* monoclinic HfO2 (P21/c), N on O's site next to Ti on Hf's site, charge 0, spin 1/2, on the O site with 3 Hf at a mean 2.08 Å, about C1 symmetry, nucleus: O with 3 Hf at 2.02 to 2.16 Å, 2.81 Å from the atom with the most spin: r2SCAN on HSE06 geometries (remark: this charge is never the stable one) quadrupolar coupling constant χ of oxygen-17 0.79 MHz, site spin magnetisation (Voronoi-cell integration) 0.031 electrons